* Hf4Co7Ge6 (Im-3m), Sb substituting for Co (6-fold site), 1 in 14: r²SCAN substitution energy 4.9 eV
* B2 RhAl (Pm-3m), Li_Al defect, substituted fraction x = 1/16: WC density of states within about 0.4 eV of the Fermi level 0.199 states/eV per atom